First-principles data

compound & system & method & remark & (0/−1) thermodynamic transition level below the conduction band edge [eV] & (−1/−2) thermodynamic transition level below the conduction band edge [eV] & (0/−1) thermodynamic transition level above the valence band edge [eV] & (−1/−2) thermodynamic transition level above the valence band edge [eV] \\
\hline
interstitial O in amorphous In-Ga-Zn oxide (In:Ga:Zn = 2:3:1) & at a site where it rests at charge 0 as a peroxide ion, with O bonded to Ga at 1.97 Å, In at 2.33 Å, In at 2.58 Å, and O bonded to In at 2.29 Å, In at 2.43 Å & HISS & a learned potential made the glass; not checked against measurements, and a related check on crystals missed; a single hole may be bound too weakly; one site in one model & 1.62 & 1.82 & 2.16 & 1.96 \\
interstitial O in non-crystalline InGaZnO$_{4}$ & at a site where it rests at charge 0 as a peroxide ion, with O bonded to In at 2.12 Å, In at 2.16 Å, and O bonded to In at 2.11 Å & r2SCAN & a learned potential made the glass; not checked against measurements, and a related check on crystals missed; a single hole may be bound too weakly; one site in one model & 1.08 & 0.67 & 0.37 & 0.78 \\